First-principles data

crystal & system & theory & remark & lg(k$_{rev}$/s⁻¹), T = 400 °C \\
\hline
pristine Mo(110) & reaction MoOCl4 → MoOCl3* + Cl* at a full inhibitor layer of pyridine (bound by pyridine → C5H4N* + ½ H2; 4.6 per nm²), 1.54 nm² surface unit cell, gas-phase pressure of 10 Pa & transition-state theory on r2SCAN+rVV10 & not checked against measurements; a higher saddle may lie on the way; each molecule is taken to wait as the bound ion; from a constrained structure, not a true saddle; the top may be a constrained point on the way into the layer; with estimated vibrations & 0.5 \\